Calculated properties

When a Si dangling bond (backed by two Si and one Ge, a centre of the Pb family) near the interface of SiO2 on Si0.5Ge0.5(001) pseudomorphic to Si (0.9 Å into the Si0.5Ge0.5 from interface 1, total charge 0, reaction: Si-H + H2O → Si-OH + H2) is calculated with r²SCAN+rVV10 (remark: one path at one site in one model; not checked against measurements), the energy of the transition state with respect to a lone neutral passivated site and a free H2O molecule is 1.15 eV and the energy of the final configuration relative to an isolated uncharged passivated centre and one H2O molecule in vacuum is -0.69 eV. When a Si dangling bond back-bonded to three Si atoms near the Al2O3/Si(001) interface (0.5 Å into the Si from interface 2, the lower (001) face of Si against Al2O3, total charge 0, reaction: Si-H + H2O → Si-OH + H2) is calculated with RPBE (remark: one path at one site in one model; not checked against measurements), the energy of the transition state with respect to a lone neutral passivated site and a free H2O molecule is 1.90 eV and the energy of the final configuration relative to an isolated uncharged passivated centre and one H2O molecule in vacuum is -0.10 eV.